[DFT (PBEsol)] CuAl2-type Ta₂Ni in I4/mcm, tetragonal, point defect Al_Ni, 1-in-8 replacement: density of states N(E) averaged over approximately E_F ± 0.4 eV = 0.913 states/eV per atom
[DFT (r2SCAN)] Ti₆GeSi₂(101̄0) in P6̄2m, hexagonal, 17.8 Å slab: density of states N(E) averaged over approximately E_F ± 0.2 eV = 0.765 states/eV per atom